DFT results

Task: estimate the r2SCAN+rVV10 result for the reaction O-[C8H11O2Si]* + HfCp(NMe2)3 → O-Hf(C5H5)(NMe2)2* + [C8H11O2Si]NMe2* (HfCp(NMe2)3 = (cyclopentadienyl)tris(dimethylamido)hafnium) at a full inhibitor layer of trimethoxy(phenyl)silane (bound by SiPh(OMe)3 + H* → SiC8H11O2* + CH4O; 2.5 per nm²), less one molecule per cell, on a-HfO₂ slab with 6.7 surface OH per nm² (surface cell area 1.19 nm²) (remark: an unconfirmed saddle; one patch of a glass that a learned potential made; other bonds change too; the reference layer relaxed to a lower form).
Answer: reacting Si-N distance at the transition state 1.80 Å, reacting Hf-O distance at the transition state 2.07 Å, reacting Si-O distance at the transition state 2.52 Å and reacting Hf-N distance at the transition state 2.51 Å

Task: estimate the r2SCAN+rVV10 result for the reaction Si(NCO)4 → Si(NCO)3* + NCO* at a full inhibitor layer of butanethiol (bound by BuSH → C4H9S* + ½ H2; 5.9 per nm²) on clean (110) surface of molybdenum (surface cell area 1.54 nm²) (remark: the inhibitors move aside, over an unknown barrier).
Answer: reacting Si-N distance at the transition state 2.02 Å and reacting N-Mo distance at the transition state 2.30 Å

Q: What does r2SCAN+rVV10 give for the reaction Si(NCO)4 → Si(NCO)3* + NCO* at a full inhibitor layer of aniline (bound by aniline → C6H6N* + ½ H2; 5.4 per nm²), less one molecule per cell, on clean (111) surface of copper (surface cell area 1.48 nm²) (remark: a surface atom is drawn up, over an unknown barrier; an unconfirmed saddle)?
A: The reacting Si-N distance at the transition state is 2.49 Å and the reacting N-Cu distance at the transition state is 2.00 Å.

Task: estimate the r2SCAN+rVV10 result for the reaction O-[C10H23Si]* + HfCp(NMe2)3 → O-Hf(C5H5)(NMe2)2* + [C10H23Si]NMe2 (HfCp(NMe2)3 = (cyclopentadienyl)tris(dimethylamido)hafnium) at a full inhibitor layer of (dimethylamino)dimethyl(octyl)silane (bound by SiMe2(nOct)(NMe2) + H* → SiC10H23* + C2H7N; 2.8 per nm²), less one molecule per cell, on a-SiO₂ slab with 4.1 surface OH per nm² (surface cell area 1.45 nm²) (remark: one patch of a glass that a learned potential made; the reference layer relaxed to a lower form; the slab has a lower form).
Answer: reacting Si-N distance at the transition state 1.99 Å, reacting Hf-O distance at the transition state 2.70 Å, reacting Si-O distance at the transition state 1.92 Å and reacting Hf-N distance at the transition state 2.27 Å